Formula	Case	Functional	Remark	φ<sub>Bn</sub> at the interface where P points from the electrode into the film [eV]	n-type Schottky barrier with polarisation pointing towards the interface [eV]	Hole barrier height for polarization directed away from the interface [eV]	Hole SBH at the interface on the head side of the polarization vector [eV]
FE ZrO<sub>2</sub>(111) (Pca2_1) between Si-terminated NiSi<sub>2</sub>(111) plates with no voltage across them	ferroelectric: 6 cation layers, single domain, electrodes: fluorite-type NiSi<sub>2</sub> strained to the ferroelectric, interfaces: abrupt, polarization reference: cubic fluorite	PBEsol with a finer k-mesh on r2SCAN+rVV10 geometries	the same calculation in HSE06 missed its lab check; the electrode is strained by up to 5.6%	0.66	0.98	3.18	2.86
wurtzite-phase Al<sub>0.67</sub>Sc<sub>0.33</sub>N(0001) layer between two aluminum (111) contacts held at the same potential	16-cation-layer monodomain film, zigzag-chain ordering of the minority cation, abrupt interfaces, face-centered cubic aluminum strained to match	HSE06 band edges on the r2SCAN+rVV10 line-up	this method missed its lab check; an electrode reconstructed	1.25	1.45	2.98	2.77
a shorted capacitor of polar (Pca21) Hf0.5Zr0.5O2 (001) between Ti-ended TiN(111) electrodes	8 cation planes thick, ordered alloy, at -1% biaxial strain, rock-salt TiN strained to fit the film, abrupt single-domain model, polarization counted from cubic fluorite	PBEsol with a finer k-mesh on r2SCAN+rVV10 geometries	the same calculation in HSE06 missed its lab check	0.85	0.78	3.22	3.30
short-circuited TiN(111)/HfO<sub>2</sub>(001)/TiN(111) capacitor with a polar Pca2_1 film and Ti-terminated electrodes	6 cation layers thick, TiN (NaCl structure) strained to the film's in-plane lattice, single-domain state, abrupt interfaces, polarization zero at cubic fluorite	r2SCAN+rVV10	the same calculation in HSE06 missed its lab check; the film is so thin that its interfaces distort its middle	1.12	1.20	3.83	3.75
a shorted capacitor of wurtzite AlN (0001) between Cu(111) electrodes	8 cation planes thick, fcc Cu strained to fit the film, abrupt single-domain model	HSE06 band edges on the r2SCAN+rVV10 line-up	this method missed its lab check	3.29	2.89	2.38	2.77
ferroelectric Pca2_1 Hf<sub>0.5</sub>Zr<sub>0.5</sub>O<sub>2</sub>(001) film sandwiched between W(110) electrodes under short-circuit conditions	8 cation layers thick, ordered alloy, bcc W strained to match the film, abrupt interfaces, single domain, polarization relative to cubic fluorite, 1/2 extra N per outermost cation at the top interface, P pointing toward that interface	r2SCAN+rVV10	the same calculation in HSE06 missed its lab check	1.62	1.85	3.00	2.76
short-circuited ZrN(111)/HfO<sub>2</sub>(001)/ZrN(111) capacitor with a polar Pca2_1 film and Zr-terminated electrodes	8 cation layers thick, ZrN (NaCl structure) strained to the film's in-plane lattice, single-domain state, abrupt interfaces, polarization zero at cubic fluorite	HSE06 band edges on the r2SCAN+rVV10 line-up	this method missed its lab check; the electrode is strained by up to 6.9%	1.59	1.06	4.51	5.05
a shorted capacitor of tetragonal (P4mm) KNbO3 (001) between TiN(001) electrodes	17 cation planes thick, ending in NbO2, rock-salt TiN strained to fit the film, abrupt single-domain model	r2SCAN+rVV10	the same calculation in HSE06 missed its lab check; the electrode is strained by up to 6.0%; sensitive to the k-mesh; carriers spilled into the film in r2SCAN+rVV10, so barriers and fields reflect a pinned band edge, not the interface	-0.35	-0.37	2.33	2.35
ferroelectric Pca2_1 Hf<sub>0.5</sub>Zr<sub>0.5</sub>O<sub>2</sub>(001) film sandwiched between Mo(110) electrodes under short-circuit conditions	8 cation planes thick, ordered alloy, bcc Mo strained to fit the film, abrupt single-domain model, polarization counted from cubic fluorite, with 1 O added for each outermost cation at its top interface, polarized toward the top interface	TASK on r2SCAN+rVV10 geometries	the same calculation in HSE06 missed its lab check	1.88	1.88	3.46	3.46
ferroelectric Pca2_1 Hf<sub>0.5</sub>Zr<sub>0.5</sub>O<sub>2</sub>(001) film sandwiched between Cu(111) electrodes under short-circuit conditions	idealized single-domain stack with sharp interfaces, ordered alloy film of 8 cation planes, its in-plane lattice imposed on cubic close-packed Cu, polarization taken as the change from cubic fluorite	HSE06 band edges on the r2SCAN+rVV10 line-up	this method missed its lab check	2.45	2.92	3.33	2.86
short-circuited TiN(111)/Al<sub>0.67</sub>Sc<sub>0.33</sub>N(0001)/TiN(111) capacitor with a wurtzite film and Ti-terminated electrodes	8 cation planes thick, ordered alloy with zigzag chains of the rarer cation, rock-salt TiN strained to fit the film, single domain, with 1/3 N added for each outermost cation at its top interface, polarized toward the top interface	r2SCAN+rVV10	the same calculation in HSE06 missed its lab check; the electrode is strained by up to 5.6%	0.66	1.64	2.70	1.72
wurtzite Al<sub>0.67</sub>Sc<sub>0.33</sub>N(0001) capacitor with Zr-terminated ZrB<sub>2</sub>(0001) electrodes under short-circuit boundary conditions	8 cation layers thick, ordered alloy with zigzag minority-cation chains, AlB<sub>2</sub>-type ZrB<sub>2</sub> strained to match the film, abrupt interfaces, single domain	PBEsol with a finer k-mesh on r2SCAN+rVV10 geometries	the same calculation in HSE06 missed its lab check; carriers spilled into the film in r2SCAN+rVV10, so barriers and fields reflect a pinned band edge, not the interface	-0.36	0.93	3.31	2.01
a shorted capacitor of wurtzite Al0.67Sc0.33N (0001) between Ta-ended TaC(111) electrodes	8 cation planes thick, ordered alloy with zigzag chains of the rarer cation, rock-salt TaC strained to fit the film, abrupt single-domain model	spin-polarized r2SCAN+rVV10 on geometries relaxed without spin	the same calculation in HSE06 missed its lab check; carriers spilled into the film in r2SCAN+rVV10, so barriers and fields reflect a pinned band edge, not the interface	0.87	-0.37	2.05	3.29
shorted MIM structure with TiC(001) plates and a (001)-oriented P4mm KNbO<sub>3</sub> insulator	17 cation planes thick, ending in KO, rock-salt TiC strained to fit the film, abrupt single-domain model	TASK on r2SCAN+rVV10 geometries	the same calculation in HSE06 missed its lab check; the electrode is strained by up to 8.1%; sensitive to the k-mesh; carriers spilled into the film in r2SCAN+rVV10, so barriers and fields reflect a pinned band edge, not the interface	0.39	-0.56	2.04	2.99
shorted BaTiO<sub>3</sub>-based FeCAP (P4mm phase, (001) orientation) with Al(001) electrodes	16 cation planes thick, ending in TiO2 below and BaO above, fcc Al strained to fit the film, abrupt single-domain model, polarized toward the top interface, polarity named as it started	r2SCAN+rVV10	the same calculation in HSE06 missed its lab check; the film lost most of its polarization as it relaxed; an electrode reconstructed; carriers spilled into the film in r2SCAN+rVV10, so barriers and fields reflect a pinned band edge, not the interface; rough, as the potential in the film isn't linear	-0.20	-0.58	2.35	2.73
shorted BaTiO<sub>3</sub>-based FeCAP (P4mm phase, (001) orientation) with Pt(001) electrodes	13 cation planes thick, ending in TiO2, fcc Pt strained to fit the film, abrupt single-domain model	r2SCAN+rVV10	the same calculation in HSE06 missed its lab check; carriers spilled into the film in r2SCAN+rVV10, so barriers and fields reflect a pinned band edge, not the interface	0.24	-0.29	1.96	2.50